- a-InGaZnO (In:Ga:Zn = 4:2:3), metal with a share of the trapped electrons at an O vacancy (charge 0): LAK on r²SCAN geometries (remark: such values missed their lab check, which had only other elements; a learned potential made the glass; some sites may ionize in a larger cell; some sites include a lasting rearrangement of the glass) absolute value of C_Q(¹¹⁵In), averaged over the 7 sites with 5-fold oxygen coordination 173 MHz
- IrSi [Pnma], free-standing 0.63 nm thick (001) film, 8 atomic layers, Si termination top and bottom, bulk-truncated d12(Si–Ir) = 0.89 Å: PBEsol on rescaled r²SCAN geometries (remark: not checked against measurements) energy per atom relative to the bulk crystal at 0 K 0.675 eV atom⁻¹, excess energy normalized by the nominal surface area at 0 K 2.41 J/m^2
- gaseous SiCl3CH2SiCl2: ωB97M-V//ωB97X-D3(BJ) (remark: not checked against measurements) first adiabatic ionization energy (cation relaxes to a rearranged structure) 6.57 eV
- Y-doped wurtzite GaN with Y on 16.7% of cation sites, fully relaxed, one Ga₄₀Y₈N₄₈ SQS, uniform switching through the layered hexagonal (P6_3/mmc) structure: r²SCAN+rVV10 (remark: not checked against measurements) barrier height for polarization switching 358.6 meV per formula unit, E_reversed − E_initial (dopants fixed in place) 2.9 meV per formula unit
- Y₃Pt₂Ga₉ [Immm], structure optimized with r2SCAN, axes chosen so that c > b > a: r²SCAN + SOC ρλ along the a axis at constant λ 16.0 ×10⁻¹⁶ Ω m², resistivity–mean free path product for transport along b, constant-λ approximation 18.6 ×10⁻¹⁶ Ω m², ρλ along the c axis at constant λ 37.4 ×10⁻¹⁶ Ω m², ρ×λ figure of merit (constant mean free path, from the isotropic average of the conductivity tensor) 21.0 ×10⁻¹⁶ Ω m²
- RuTi [Pm-3m], W on Ru's site: r²SCAN partial charge on tungsten from Bader analysis -1.11 e, μ(W) 0.0 μB, V_rel 2.8 Å3, minimum W-Ti distance 2.65 Å, minimum W-Ru distance 3.09 Å
- bare Ru(0001) surface, reaction Ru(chd)(CO)3 → Ru(chd)(CO)2* + CO* (Ru(chd)(CO)3 = tricarbonyl(1,3-cyclohexadiene)ruthenium) at a full inhibitor layer of ethanol (bound by EtOH → C2H5O* + ½ H2; 5.7 per nm²), less one molecule per cell,, surface cell area 1.57 nm²: r²SCAN+rVV10 (remark: not checked against measurements; the inhibitors move aside, over an unknown barrier; the top may be a constrained point on the way into the layer) transition-state energy referenced to the reactants at infinite separation 0.18 eV, inhibitor-induced shift in transition-state energy (inhibited minus uninhibited surface, each at its best site) 4.25 eV
- neutral Cd atom interacting with a neutral Xe atom in vacuum, interaction energy as a fraction of the bare internuclear repulsion, lowest state identified: scalar-relativistic r²SCAN (remark: not checked against measurements) screening function φ(2.4 Å) 0.000147, screening function φ(2.6 Å) 8.97e-05, screening function φ(2.8 Å) 5.44e-05, screening function φ(3 Å) 3.23e-05, screening function φ(3.25 Å) 1.6e-05, screening function φ(3.5 Å) 7.14e-06